First-principles data

Within G0W0@r2SCAN, Bi$_3$O$_2$Se$_3$ (space group I4/mmm) (start: r²SCAN) is found to have a lowest direct QP gap from one-shot GW starting from r2SCAN of 1.04 eV and an energy difference between the lowest direct and fundamental quasiparticle gaps (G₀W₀, r²SCAN starting point) of 0.01 eV.

Within G0W0@r2SCAN (with r2SCAN's spin-orbit coupling added), KGe3As3 (space group Pnma) is found to have a calculated G0W0+SOC direct band gap of 1.81 eV and a calculated direct QP gap minus fundamental QP gap (G_0W_0, SOC included) of 0.07 eV.

The C self-interstitial (C$_{i}$) in V$_8$C$_7$ (space group P4$_3$32) was studied in r²SCAN, where its binding energy for single-C insertion equals -1.48 eV, its ΔV on adding one C atom equals -0.3 Å3 and its net cell magnetic moment change ΔM for one added C atom equals 0.00 Bohr magnetons.

Pd18Ge9F (space group P-6) (no spin) was studied in r²SCAN, where its calculated electronic band gap equals 0.00 eV.

Within r2SCAN+rVV10, Hg$_3$TeSe$_2$ (space group Cc) is found to have a formation enthalpy of -0.20 eV/atom.

Within r2SCAN+U, GdWO4Cl (space group C2/m) is found to have a G of 20 GPa and an E-modulus of 55 GPa.

Within r²SCAN, FeCo$_5$ (space group P4/mmm) is found to have a mass density of 8.73 g/cm^3, a decomposition energy (negative if stable) of 3 meV per atom, a cohesive energy of 4.79 eV/atom and a D(E$_F$) of 0.72 per eV per atom.

A neutral Ga vacancy in GaZr4Se8 (space group R-3m) was studied in r2SCAN+rVV10, where its M$_{tot}$(with vacancy) − M$_{tot}$(pristine) equals 0.00 Bohr magnetons.

A neutral O vacancy in Li4MnW3O12 (space group P1) (O-rich) was studied in r2SCAN+U, where its defect formation enthalpy ΔH$_f$ equals 4.66 eV.

SrZr$_2$O$_5$ (space group Pnma) (carriers: electrons, level: amset-hse06, length: 16, thickness: 5, oxide: 1, gates: 2, supply: 0.7, off: -8) was studied in DEVSIM, from AMSET on HSE06's bands, where its n-channel I$_{ON}$ equals 209 μA/μm.

cubic perovskite ScRh$_3$B was studied in r²SCAN, where its formation enthalpy equals -0.80 eV/atom.

Within r2SCANh, HgBe$_{15}$Te$_8$S$_8$ (space group C2) is found to have a V/N of 18.8 Å3/atom.

BaInP (space group Pnma) was studied in r²SCAN, where its mass density equals 5.17 g/cm^3, its decomposition energy (negative if stable) equals 133 meV per atom and its cohesive energy equals 3.44 eV/atom.

Within r2SCAN+U, Cu3Nb2O8 (space group P-1) is found to have a formation enthalpy of -1.98 eV/atom.

Within HSEsol, AgMg$_{15}$Si$_{16}$O$_{48}$ (space group Cmm2) is found to have a V/N of 8.0 Å3/atom.

Within HSE06, defect chalcopyrite Hg$_2$SnSe$_4$ is found to have a hole Fermi surface complexity factor (HSE06) of 0.8, a smallest principal hole effective mass (HSE06) of 0.56 mₑ, a maximum effective mass of holes over all directions with the HSE06 hybrid functional of 0.80 mₑ, a smallest HSE06-calculated vertical energy distance from the hole band to the next band near the VB edge of 0.07 eV, an assured valence-band Fermi surface complexity factor N$_v$*K* from HSE06 of 0.8 and an assured valence-band density of states effective mass at the HSE06 level of 0.55 mₑ.